{"formula": "Cs2TiCl2Br4", "sg": "I4/mmm", "xc": "SevenNet-0 (machine-learned potential)", "volume [Å³/atom]": 36}
{"formula": "FeCo4Cu3", "sg": "Pmmm", "xc": "LDA", "net moment [μB/atom]": 1.1}
{"formula": "TaP", "sg": "Cmcm", "case": "under biaxial strain of +2% in the (001) plane", "xc": "LDA", "density of states within about 0.2 eV of the Fermi level [states/eV per atom]": 0.488, "mean Fermi velocity [10⁵ m/s]": 4.930, "energy relative to the unstrained cell [meV/atom]": 14.95, "mean in-plane stress, positive in tension [GPa]": 7.993}
{"formula": "Mg2HfIn", "sg": "P4/mmm", "xc": "PBEsol", "energy of formation [eV/atom]": -0.1}